Calculated properties

[PBE0@PBE] CdZnBe2O4 in Pm, neutral Zn-on-Cd antisite, 32-atom supercell: computed widest band gap in the vicinity of the Fermi level = 3.935 eV, computed ε(lowest unoccupied) − ε(highest occupied) = 3.935 eV
[GLLB-SC] Ge2TeSe in Pmc21 (remark: doubtful): electron effective mass = 0.26 m_e
[rev-vdW-DF2] MoO2Br2 in Cc, sheet, 2 layers: electron effective mass = 0.66 m_e
[DFT-PBEsol] AlSc2 in P63/mmc, (10-10) facet, t_film = 16.8 Å: surface formation energy = 1.56 J/m^2
[DFT-PBE] TiZr2C3 in Immm, (001) facet, t_film = 4.9 Å: computed energy gap = 0.00 eV
[optB88-vdW] Ni3Ta in Pmmn, (100) facet, t_film = 8.5 Å (remark: doubtful: it includes the strain energy of another functional's geometry): surface formation energy = 2.50 J/m^2
[PET-MAD-S 1.6 (machine-learned potential)] TiHfN in Pmn21, (100) facet, t_film = 7.9 Å: surface formation energy = 2.60 J/m^2
[r2SCAN+rVV10] Bi2MnSe2Te2 in R3m, freestanding sheet, N = 2 layers (remark: doubtful): CBM depth below vacuum = 3.85 eV
[PBE+D3(BJ)] Bi3SbTe6 in Pm, freestanding sheet, N = 2 layers (remark: doubtful): CBM depth below vacuum = 4.37 eV
[revPBE] D023 Al3Hf: electronic DOS in a window of about ±0.4 eV centered on the Fermi energy = 0.278 states/eV per atom
[DFT-PBEsol] Ba2GeSi in Amm2, (010) facet, t_film = 10.0 Å: average nearest-neighbor distance = 2.900 Å, z_max − z_min of the slab's atomic positions = 7.762 Å, minimum interatomic distance = 2.487 Å
[DFT (r2SCAN)] SnSiO4 in C2221: volume per atom = 16.1 Å³/atom
[DFT-PBE] LiAlO2 in P41212, (001) surface, 9.4 Å film: computed energy gap = 3.80 eV
[HSE06@PBE] MgCdTe2 in P3m1, (11-20) surface, 9.1 Å film: ionization energy = 6.06 eV
[LAK] 3C-SiC in F-43m, (110) facet, 20.1 Å film with H-terminated surfaces: ionization energy = 5.34 eV
[LAK] demicheleite-(I) (BiSI) in Pnma, (010) facet, t_film = 8.3 Å: ionization energy = 6.31 eV; vs measured: BiSI (Pnma): ionisation energy 6.1 eV (approximate, BiOI contamination on sample surface)